At the r2SCAN meta-GGA level, lanthanum oxytelluride (La2O2Te) (No. 139) (absolute temperature 300 K) shows a lattice thermal conductivity along the a axis within a single 100 nm grain of 7.1 W/(m·K), a b-axis lattice thermal conductivity of a single 100 nm grain of 7.1 W/(m·K) and an intragranular κ_lat along the c axis (grain size 100 nm) of 2.5 W/(m·K).

According to r2SCAN meta-GGA, La3BeScS7 (No. 173) (absolute temperature 300 K) has a lattice thermal conductivity along the a axis within a single 100 nm grain of 1.2 W/(m·K), a b-axis lattice thermal conductivity of a single 100 nm grain of 1.2 W/(m·K) and an intragranular κ_lat along the c axis (grain size 100 nm) of 2.3 W/(m·K).

According to r²SCAN+U, MgFeScO4 (No. 74) (absolute temperature 300 K) has a lattice thermal conductivity along the a axis within a single 100 nm grain of 11 W/(m·K), a b-axis lattice thermal conductivity of a single 100 nm grain of 13 W/(m·K) and an intragranular κ_lat along the c axis (grain size 100 nm) of 11 W/(m·K).

According to r2SCAN meta-GGA, MgMnVS4 (No. 44) (absolute temperature 600 K) (remark: metallic, and in good metals electrons carry most of the heat; the lattice part leaves out scattering by electrons, so may be too high) has a lattice thermal conductivity along the a axis within a single 100 nm grain of 2.0 W/(m·K), a b-axis lattice thermal conductivity of a single 100 nm grain of 1.9 W/(m·K) and an intragranular κ_lat along the c axis (grain size 100 nm) of 1.9 W/(m·K).